Computed values

| formula | symmetry | case | method | result |
|---|---|---|---|---|
| Fe-Co-Pt compound Fe<sub>8</sub>Co<sub>7</sub>Pt | P4/mmm, tetragonal | - | DFT-PBE | formation enthalpy -0.07 eV/atom |
| TiNbRu2 | P4/mmm | - | PET-OMat-S (machine-learned potential) | mean atomic volume 15.3 Å^3/atom |
| RhCo3 | P-6m2 | at 20 GPa | DFT-PBEsol | mean atomic volume 10.6 Å^3/atom |
| GaAl2BN4 | Cm | - | DFT-PBEsol | formation enthalpy -1.02 eV/atom |
| LN-type zinc metastannate | - | - | PET-OMat-S (machine-learned potential) | mean atomic volume 11.8 Å^3/atom |
| V<sub>2</sub>SSe<sub>2</sub> | P-3m1, trigonal | under 1 GPa | PBE+D3(BJ) | mean atomic volume 21.3 Å^3/atom |
| Fe-Co-Ni compound FeCoNi<sub>2</sub> | P-3m1, trigonal | - | PET-OMat-S (machine-learned potential) | C44 72.73 GPa; ν<sub>VRH</sub> 0.294; longitudinal wave speed c<sub>L</sub> in a polycrystal 5.702 km/s; polycrystalline shear wave velocity 3.081 km/s; θ<sub>D</sub> from elastic constants 460.5 K |
| ruthenium cobalt silicide RuCo<sub>2</sub>Si<sub>6</sub> | P-3m1, trigonal | +1% isotropic strain within the (11-20) plane | DFT (LDA) | electronic DOS in a window of about ±0.2 eV centered on the Fermi energy 0.345 states/eV per atom; ⟨σ<sub>∥</sub>⟩ (tension positive) 2.832 GPa |
| NbSi<sub>7</sub>C<sub>8</sub> | P3m1, trigonal | +1.5% isotropic strain within the (0001) plane | DFT-PBEsol | lattice parameter along the a axis 3.150 Å; c 20.61 Å; mass density 3.616 g/cc; mean nearest-neighbor separation 1.911 Å; minimum first-shell distance around Si 1.885 Å; maximum distance from Si to its first-shell neighbors 1.919 Å |
| Cu2InAlO4 | P-3m1 | +1.6% biaxial strain in the (0001) plane | DFT-PBEsol | lattice parameter along the a axis 3.118 Å; c 11.45 Å; mass density 5.737 g/cc; mean nearest-neighbor separation 1.895 Å; minimum first-shell distance around Al 2.007 Å; maximum distance from Al to its first-shell neighbors 2.007 Å |
| HfZr3O8 | I-42m | -0.75% biaxial strain in the (110) plane | DFT-PBEsol | mean atomic volume 11.0 Å^3/atom |
| cubic perovskite SZO | - | - | GW (G0W0 from LDA) | calculated minimum direct band gap 5.442 eV |